Simulation summary

With PBEsol, we obtain for the (11-20) face of SnZnCTe (#160) (slab thickness = 3.8 Å) a calculated band gap of 1.28 eV.
With PBEsol, we obtain for aluminum substituting for zinc (site 3 of 3) in Zn3CoO4 (#6) (sublattice concentration 1/12) a substitution energy of -2.75 eV.
With rev-vdW-DF2, we obtain for ZrHfSe4 (#12) (remark: doubtful: it includes the strain energy of another functional's geometry) a formation energy of -1.39 eV/atom.
Calculations on the (110) surface of PdNiGeSi (Pmm2) (4.7 Å film) with PBEsol (remark: doubtful: it includes the strain energy of another functional's geometry) yield a surface energy of 0.95 J/m2.
With revPBE, we obtain for the (11-20) face of RhRu (#166) (slab thickness = 8.0 Å) (remark: doubtful: it includes the strain energy of another functional's geometry) a surface energy of 2.46 J/m2.
Calculations on the (001) face of Ni4Fe (#71) (slab thickness = 6.1 Å) with LDA yield a surface energy of 2.98 J/m2.
With PBEsol, we obtain for inverse Heusler Mn2RuSi (F-43m) (remark: doubtful) a density of states within about 0.2 eV of the Fermi level of 0.319 states/eV per atom, a mean Fermi velocity of 2.420 10⁵ m/s, a spin polarisation near the Fermi level of 82.64 % and a largest spin moment on one atom of 2.517 μB.
Calculations on Sn4Pd4Ti3Zr (#215) with RPBE (remark: doubtful: it includes the strain energy of another functional's geometry) yield an energy of mixing from TiPdSn and ZrPdSn in the F-43m structure of 7.879 meV/atom.